Computed values

Compound	Space group	Case	Theory	Result
hexagonal NiMgP	P63/mmc, hexagonal	B replacing P, 1 of 8 replaced	PBEsol	density of states within about 0.4 eV of the Fermi energy 0.450 states/eV per atom
Ba4SiGeO8	Pm	-	HSE06	formation energy referenced to the P21/m phases of Ba2SiO4 and Ba2GeO4 3.973 meV atom⁻¹